Calculated properties

compound & method & remark & result \\
\hline
hexagonal HfB$_2$(10$\bar{1}$1) on top of cubic CaO(100) & r²SCAN+rVV10 & this method failed a lab check: work of separation & work of separation 0.880 J/m² \\
P-3m1 SrMg2Bi2(0001) on R-3c Al2O3(0001) & r²SCAN+rVV10 & - & work of separation 2.12 J/m²; shortest distance across 2.23 Å; interface dipole 0.856 eV \\
hexagonal C(0001) on top of orthorhombic In$_4$Se$_3$(010) & r²SCAN+rVV10 & this method failed a lab check: work of separation & work of separation 0.173 J/m² \\
Fm-3m YH2(111) on R-3m Bi2Se3(0001) & r²SCAN+rVV10 & this method failed a lab check: work of separation & work of separation 1.06 J/m² \\